When the first intermediate in the aqueous cleavage of the Si-O bond of SiF3-OSi(OH)3 (a cluster model of SiO2) by H3PO4 (4 further explicit waters, etchant at 1 mol/L, associative path; at this point: adduct) is calculated with B3LYP-D4/C-PCM, the Si-O distance (bond to the leaving group) is 1.653 Å. When the second transition state of aqueous HF etching of the Si–O bond in Si(CH3)(OH)2–OSiH3 (cluster model of low-k SiCOH) (1 further explicit water, etchant at 1 mol/L, associative path; at this point: Si-O breaks and 2 H transfers) is calculated with B3LYP-D4/C-PCM, the Si-O distance (bond to the leaving group) is 1.807 Å and the magnitude of the imaginary frequency is 308 cm-1. We ran B3LYP-D4/C-PCM on the third intermediate in the aqueous cleavage of the Si-O bond of SiF3-OSiH3 (a cluster model of SiO2) by water (2 further explicit waters, in pure water, associative path; at this point: adduct) and found that its Si-O distance (bond to the leaving group) is 1.854 Å. When the first transition state for acid hydrolysis with H3O⁺ of the SiO2 cluster model Si(OH)3-OSiH3 at its Si-O bond, in water (4 further explicit waters, etchant at 1 mol/L, associative path; at this point: Si-O forms) is calculated with B3LYP-D4/C-PCM, the Si-O distance (bond to the leaving group) is 1.663 Å, the magnitude of the imaginary frequency is 136 cm-1, the Si-O distance (forming bond) is 2.310 Å and the angle between the forming bond and the bond to the leaving group is 179 degrees. When the first TS in the Si-O bond-breaking reaction of HF2⁻(aq) with the SiO2 model cluster Si(OH)2F-OSi(OH)3 (6 further explicit waters, etchant at 1 mol/L, associative path; at this point: Si-F forms and H transfer) is calculated with B3LYP-D4/C-PCM, the Si-O distance (bond to the leaving group) is 1.636 Å, the magnitude of the imaginary frequency is 191 cm-1, the Si-F distance (forming bond) is 2.223 Å and the angle between the forming bond and the bond to the leaving group is 83 degrees. When the TS2 structure for aqueous-phase Si–O scission of SiF3-OSi(OH)3 (a molecular model of SiO2) by the OH⁻ anion (4 further explicit waters, etchant at 1 mol/L, associative path; at this point: 2 H transfers) is calculated with B3LYP-D4/C-PCM, the Si-O distance (bond to the leaving group) is 1.632 Å and the magnitude of the imaginary frequency is 934 cm-1. When the first intermediate in the aqueous cleavage of the Si-O bond of Si(CH3)F2-OSiH3 (a cluster model of a low-k organosilicate) by HF (3 further explicit waters, etchant at 1 mol/L, associative path; at this point: adduct) is calculated with B3LYP-D4/C-PCM, the Si-O distance (bond to the leaving group) is 1.687 Å.